{"compound": "aqueous Si-N bond scission in Si(NH2)F2-N(SiH3)2 (a cluster representing silicon nitride) by H3PO4 in the presence of H3O⁺", "system": "microsolvated by 3 additional H2O, c(preassociated etchant) = 1 mol/L, associative path", "method": "r²SCAN-D4/SMD//B3LYP-D4", "remark": "this method missed its lab check", "G(INT4, adduct) − G(separated reactants) at 25 °C [kJ mol⁻¹]": -54.5, "Gibbs energy change from the separated reactants to the fifth transition state (Si–N bond rupture) at 25 °C [kJ mol⁻¹]": -23.5, "free energy of the product complex with respect to the isolated reactants at 25 °C [kJ mol⁻¹]": -60.4}
{"compound": "initially unpassivated ruthenium (10-10) surface with bromine adsorbed to an areal density of 6.5 atoms/nm²", "system": "reaction 1/2 Br2(g) → Br(surface), surface area of 0.92 nm² per cell", "method": "rev-vdW-DF2//r²SCAN+rVV10", "remark": "r2SCAN+rVV10 missed its lab check; r2SCAN+rVV10's magnetism here may be an artefact", "average ΔE of reaction over the coverage range from zero to the present coverage [eV]": -2.32, "mean energy of reaction for raising the coverage from 4.4 per nm² to this value [eV]": -1.87}
{"compound": "a-In-Ga-O (cation ratio In:Ga = 2:1)", "system": "In atom (with a share of the trapped electrons; neighbours O at 2.10, 2.21, 2.24, 2.29 and 2.37 Å; nearest metal Ga at 3.10 Å; 2.06 Å from the defect) at an O vacancy (charge 0; the missing O was bonded to 2 In and 1 Ga; nearest metals In at 1.9 Å, In at 2.1 Å, Ga at 2.2 Å, In at 3.6 Å and In at 3.6 Å)", "method": "r2SCAN meta-GGA", "remark": "not checked against measurements; a learned potential made the glass; it may ionize in a larger cell; with the core hole its sign may differ", "initial-state In 1s binding energy relative to the average for indium in the defect-free film [eV]": 0.58, "In 1s binding energy shift without final-state effects, relative to the same atom in the absence of the defect [eV]": 0.39}
{"compound": "zinc-blende GaAs", "space_group": "F-43m", "system": "palladium-on-gallium substitution, charge -1, spin 1, about C3v symmetry, nucleus: As with 4 Ga at 2.44 to 2.45 Å, 6.25 Å from the atom with the most spin, mean of 3 alike", "method": "DD-PBE0 on HSE06 geometries", "remark": "the ground state is unsure; sensitive to the k-mesh; rough, as it's sensitive to the k-mesh", "arsenic-75 quadrupolar coupling constant CQ [MHz]": -8.23}
{"compound": "NiAl", "space_group": "Pm-3m", "system": "He trapped at a vacancy of Al, He next to 7 Al and 7 Ni, one Ni atom moved from its own site to a site of Al", "method": "r2SCAN meta-GGA", "remark": "rough, from a coarse k-mesh", "relaxation volume ΔV_rel [Å³]": -2.2}
{"compound": "detachment of acac from BH2 in BH2OC(CH3)(CHC(CH3)(O))* on Mo(111), with both fragments remaining adsorbed", "system": "acac: acetylacetonate", "method": "r²SCAN+rVV10//rev-vdW-DF2", "remark": "the same calculation in rev-vdW-DF2 missed its lab check; a lower, chelated state may have been missed", "forward barrier Ea,fwd, referenced to the adsorbed reactant [eV]": 0.33}
{"compound": "a-In-Ga-O (cation ratio In:Ga = 3:1)", "system": "In atom (bonded to 6 O at 2.08 to 2.31 Å), defect-free, melt-quenched sample 5", "method": "r2SCAN meta-GGA", "remark": "such values missed their lab check, which had only other elements; a learned potential made the glass", "¹¹⁵In NMR quadrupolar coupling parameter C_Q [MHz]": -114, "asymmetry parameter of the nuclear quadrupole interaction": 0.76}
{"compound": "reaction S(O)2(OH)(OOH) + SiH3(GeH3) → H2SO4 + SiH3(OGeH3) in aqueous solution", "system": "pure water as a continuum only, non-dissociated solutes at 1 mol/L", "method": "ωB97M-V/SMD//B3LYP-D4", "remark": "checked against only a few measurements", "ΔG at 25 °C [kJ mol⁻¹]": -449.5, "ΔrE (electronic) [kJ mol⁻¹]": -452.8}
{"compound": "first transition state in the aqueous cleavage of the Si-O bond of SiH3-OH by water (helped by H3PO4)", "system": "3 further explicit waters, etchant at 1 mol/L, associative path; at this point: Si-O forms and H transfer", "method": "ωB97M-V/SMD//B3LYP-D4", "Wiberg bond order between the central Si and the leaving O": 0.55, "partial charge on the central Si from IAO population analysis [e]": 0.98, "IAO-derived partial atomic charge on the O being displaced [e]": -0.80, "Wiberg bond order of the Si–O bond being formed": 0.23}
{"compound": "am-Ga2O3", "system": "Ga atom (bonded to 5 O; 3.08 Å from the defect) at an O vacancy (charge +2; the missing O was bonded to 3 Ga; nearest metals Ga at 1.7 Å, Ga at 2.1 Å, Ga at 2.8 Å, Ga at 3.1 Å and Ga at 3.6 Å)", "method": "LAK on r²SCAN geometries", "remark": "such values missed their lab check; a learned potential made the glass; includes a lasting rearrangement of the glass", "⁷¹Ga quadrupole coupling constant (C_Q) [MHz]": 23.1}
{"compound": "clean Si0.5Ge0.5(100)-p(2×2) with buckled dimers", "system": "surface Si atom (bonded to Si and Ge, and to 2 O of the adsorbate; 0.8 Å below the adsorbate-free surface's top heavy atom) beside reacted O2 (split into O (on Si) and O (on Ge and Si)), coverage 0.82 × 10¹⁴ cm⁻²", "method": "r²SCAN on r²SCAN+rVV10 geometries", "remark": "one random arrangement of the alloy; other products may be lower", "ground-state Bader charge of Si [e]": 1.29, "Bader charge of Si with the core hole (hole charge included) [e]": 0.84}
{"compound": "SiGe:Be (F-43m, [Be] = 1.5×10²¹ cm⁻³, 6.25% of the Ge sublattice)", "system": "ordered-alloy model without spin-orbit coupling, periodic arrangement of neutral dopant atoms, undoped bulk r2SCAN cell dimensions", "method": "HSE06 on r²SCAN geometries", "remark": "not checked against measurements; the Fermi level is uncertain", "energy difference between the valence band edge and the Fermi level (Ev − EF) [eV]": 0.710, "distance of the Fermi level below the bottom of the conduction band [eV]": 1.627}
{"compound": "C–H bond cleavage in EtCpH* to give (EtCp)* and H* over Ir(100)", "system": "EtCpH: 1-ethylcyclopentadiene", "method": "harmonic transition-state theory on rev-vdW-DF2", "remark": "this method missed its lab check on barriers", "decadic logarithm of the forward rate coefficient in s⁻¹ at 200 °C": 11.1, "decadic logarithm of the forward rate coefficient in s⁻¹ at 300 °C": 11.5, "decadic logarithm of the forward rate coefficient in s⁻¹ at 400 °C": 11.8, "log10 of the reverse rate constant in s⁻¹ at 300 °C, per site at unit coverages": 3.5, "reactive sticking coefficient at 300 °C (log10)": 0.0}
{"compound": "θ-Al2O3", "space_group": "C2/m", "system": "Hf on Al's site, charge 0, spin 1/2, on the Al site with 6 O at a mean 1.93 Å, about Cs symmetry, nucleus: O with 3 Al at 1.78 to 1.84 Å, 3.15 Å from the atom with the most spin", "method": "PBEsol on HSE06 geometries", "¹⁷O A_iso [MHz]": -104, "axial component of the ¹⁷O hyperfine tensor, (A∥ − A_iso)/2 [MHz]": -8.45, "quadrupolar coupling constant χ of oxygen-17 [MHz]": 3.20, "N↑ − N↓ in the atom's Voronoi cell [electrons]": 0.077}
{"compound": "an O vacancy in a stack of amorphous Ta2O5 between TiN(001) electrodes with 5.2 more O per nm²", "system": "6.8 Å from the electrode's outer plane at interface 2, in the amorphous Ta2O5, at a site bonded to 2 Ta, 8.6×10¹³ per cm²", "method": "HSE06 hybrid DFT", "remark": "one site in one model", "charge state at the electrode Fermi level [e]": 2, "number of electrons the electrode gains from the defect, from Bader analysis": 0.59, "shortest Ta–Ta interatomic distance across the vacancy [Å]": 3.78}
{"compound": "antipolar orthorhombic (Pbca) Hf0.5Zr0.5O2 with N on 3.12% of the anion sites and F on 3.12% of the anion sites", "system": "fully relaxed Hf16Zr16O60N2F2 supercell, one special quasi-random structure", "method": "r²SCAN+rVV10", "remark": "not checked against measurements", "energy above the polar orthorhombic phase (Pca2_1) [meV per formula unit]": -15.5}
{"compound": "polar o-phase (Pca21) Hf0.5Zr0.5O2 (011) film with 8 layers of metal ions and vacuum on both sides", "system": "c is the polar axis, cation planes alternate between Hf and Zr, in-plane strain -3% (biaxial), nothing adsorbed", "method": "one-shot HSE06 on r²SCAN+rVV10 orbitals and geometries", "remark": "not checked against measurements", "energy of the corresponding bulk at the same strain with respect to unstrained monoclinic (P21/c) bulk [meV per cation]": 141.1}
{"compound": "Si(111) with a monolayer of H (one on each outermost Si atom)", "system": "etch step (*Si)3SiI + I2(g) → (*Si)2SiI2 + *SiI (I2 breaking the Si-Si back bond), simulation cell of 1.15 nm²", "method": "r²SCAN+rVV10", "remark": "not checked against measurements", "E_ads of the reactant (negative if bound) [eV]": -0.36}
{"compound": "a-Ga-Zn-O (cation ratio Ga:Zn = 2:1)", "system": "H atom (neighbours Ga at 1.68 Å (which has 4 O), Zn at 1.71 Å (3 O); nearest O at 2.60 and 2.63 Å) at an O vacancy holding one H (charge +1; as H on metal; the missing O was bonded to 2 Ga and 1 Zn; nearest metals Ga at 1.7 Å, Zn at 1.8 Å, Ga at 3.0 Å, Zn at 3.3 Å and Ga at 3.5 Å)", "method": "r2SCAN meta-GGA", "remark": "such values missed their lab check, which had only other elements; a learned potential made the glass", "C_Q (e²qQ/h) of ²H [MHz]": 0.073, "asymmetry parameter of the nuclear quadrupole interaction": 0.24}
{"compound": "the gas-phase protolysis VOCl3 + CH3CH(CH3)OH → VO(CH3CH(CH3)O)Cl2 + HCl", "method": "CCSD(T)//ωB97X-D3(BJ)", "remark": "the same calculation in ωB97M-V missed its lab check on activation energies; its basis overbinds saddles with such heavy atoms, so the barrier is probably too low", "enthalpic barrier at 298 K from infinitely separated reactants along the singlet reaction path [kJ mol⁻¹]": 25.8}
{"compound": "hydrolytic cleavage of the tin–oxygen bond of the SnO2 model compound Sn(OH)F2-OSn(OH)3 by H3O⁺ in aqueous acid", "system": "reactants plus 3 explicit H2O, etchant conc. 1 M, hydrolysis route", "method": "ωB97M-V/C-PCM//B3LYP-D4", "remark": "this method missed its lab check; the metal has fewer neighbors than in many solids, so may react far more easily than its film; the metal may hold too few waters; ωB97M-V's barriers on metals are below measured ones; forms with a further bridge, which can be much lower, were left out", "activation free energy at 25 °C (largest rise from the reactants or any earlier minimum) [kJ mol⁻¹]": 66.7, "lg(k/s⁻¹) per bond from Eyring theory at 25 °C and c(etchant) = 1 mol/L": 1.1}
{"compound": "amorphous In-Ga-Zn oxide (In:Ga:Zn = 2:1:2)", "system": "O atom (neighbours Ga at 1.88 Å (which has 4 O), In at 2.06 Å (5 O), In at 2.30 Å (6 O); 2.24 Å from the defect) at an O vacancy (charge +2; the missing O was bonded to 2 In and 1 Ga; nearest metals Ga at 2.0 Å, In at 2.2 Å, In at 2.5 Å, Ga at 3.3 Å and Zn at 3.6 Å)", "method": "r2SCAN meta-GGA", "remark": "not checked against measurements; a learned potential made the glass; includes a lasting rearrangement of the glass; without the cell's charged background, about 0.2 eV higher per unit of positive charge; with the core hole its sign may differ", "initial-state O 1s binding energy relative to the average for oxygen in the defect-free film [eV]": 0.44, "O 1s binding energy shift without final-state effects, relative to the same atom in the absence of the defect [eV]": 0.75}
{"compound": "amorphous In-Ga-Zn oxide (In:Ga:Zn = 5:1:3)", "system": "O atom (bonded to 4 In; 3.09 Å from the defect) at an O vacancy (charge +2; the missing O was bonded to 3 In and 1 Zn; nearest metals Zn at 2.2 Å, In at 2.4 Å, In at 2.5 Å, In at 2.6 Å and In at 3.0 Å)", "method": "LAK on r²SCAN geometries", "remark": "such values missed their lab check; a learned potential made the glass", "¹⁷O C_Q [MHz]": 1.20}
{"compound": "rutile GeO2", "space_group": "P42/mnm", "system": "Ba on Ge's site", "method": "r²SCAN with HSE06 band edges", "zero-phonon line (ZPL) for electron capture at q = 0 [eV]": 2.21, "lattice relaxation energy for electron capture by the 0 charge state [eV]": 0.90, "mean phonon energy of the q → q − 1 electron-capture transition with q = 0 [meV]": 71, "Huang–Rhys factor (lower bound) for electron capture in the 0 charge state": 12.7, "classical electron capture barrier for charge state 0 [eV]": 0.47, "emission FWHM at room temperature for electron capture in charge state 0 [eV]": 0.64}